DFT results

r2SCAN+rVV10 predicts that Al2PuCl8 (C2/c) has a formation enthalpy of -1.96 eV atom⁻¹.
r2SCAN+U gives monoclinic NaZr₂TiF₁₁ (C2/m) an onset of opposite-spin states below the top of the valence band of 5.86 eV and a fully spin-polarised energy range at the bottom of the conduction band of 0.05 eV.
r2SCAN+U+rVV10 gives tetragonal Ag₂FeBr₄ (I4̄2m) an energy above the hull (EAH) of 80 meV per atom and a mass per unit volume of 4.77 g/cm³.
r2SCAN+rVV10 predicts that orthorhombic Cs₄Au₂BiSb (Amm2) has an atomic volume of 41.5 Å^3/atom.